DFT results

## Co₂Si₃ (P6₃/mmc)
r2SCAN results
bulk modulus B_0: 188 GPa

## Bi₂CoFeO₆ (R3)
r2SCAN results
bulk modulus B_0: 125 GPa

## SrPd₂As₂ (I4/mmm)
PBEsol results
bulk modulus B_0: 93 GPa

## AgScSeS (P3m1)
r2SCAN results
bulk modulus B_0: 69 GPa

## Sr₃Sn₄ (Cmcm)
r2SCAN results
bulk modulus B_0: 37 GPa

## CaAs (P-62m)
r2SCAN results
bulk modulus B_0: 50 GPa

## LaLu₃S₆ (P2₁/m)
r2SCAN results
bulk modulus B_0: 79 GPa

## SbSiTe₃ (R-3)
r²SCAN+D3 results
bulk modulus B_0: 24 GPa

## AgZnGaSe₃ (Cm)
r²SCAN+rVV10 results
bulk modulus B_0: 63 GPa

## Sc₅Se₅S₂ (C2/m)
r2SCAN results
bulk modulus B_0: 80 GPa

## InGaAlSb₃ (Imm2)
r²SCAN+rVV10 results
bulk modulus B_0: 53 GPa

## K₂TbCl₅ (Pnma)
r2SCAN results
bulk modulus B_0: 22 GPa

## ordered CdSe₀.₂₅S₀.₇₅ (P-43m)
r²SCAN+rVV10 results
bulk modulus B_0: 61 GPa

## skutterudite rhodium triphosphide
r2SCAN results
bulk modulus B_0: 162 GPa

## PtGe2 (Pnnm)
r2SCAN results
bulk modulus B_0: 126 GPa

## CrNiAs₂ (P-3m1)
r2SCAN results
bulk modulus B_0: 110 GPa